First-principles data

## O interstitial near the SiO2/Si3N4 interface, d = 3.0 Å from interface 1 into a-SiO2, bonding: 2 Si (q = 0), 2 Si (q = -2)
TASK results
remark: one site in one model; a metastable level in HSE06; the defect moves or rebonds away from this site; its depth differs with its charge; the same calculation in HSE06 missed its lab check
defect level (0/-1) above E_V of a-Si3N4: 0.98 eV